Calculated properties

alpha-gallium nitride, substitutional Cd impurity at the Ga site next to a substitutional O impurity at the N site, lowest formation energy configuration for each q
functional: HSE06
remark: not checked against measurements
Ω_rel at q = 0: 8.0 Å^3
strain derivative of the formation energy in charge state 0 under tensile biaxial strain in the (001) plane: -157 meV/%
minimum ∂E_form/∂ε over orientations, uniaxial tension along [100] with lateral relaxation, charge state 0: -54 meV/%
rate of change of the formation energy with uniaxial-stress tensile strain along [100], q = 0, highest value over orientations: -52 meV/%

alpha-alumina, substitutional Hf impurity at the Al site next to a substitutional La impurity at the Al site, lowest formation energy configuration for each q
functional: DD-r²SCAN
remark: not checked against measurements
relaxation volume for q = +1, EF at the VBM: 28.4 Å^3
V_rel (q = +1, EF = CBM): 36.5 Å^3
sensitivity of the defect formation energy to biaxial tensile strain in the (001) plane, charge state +1, electron chemical potential at the VBM: -878 meV/%
dE^f/dε under [100] uniaxial tension, charge state +1, EF = EV: -310 meV/%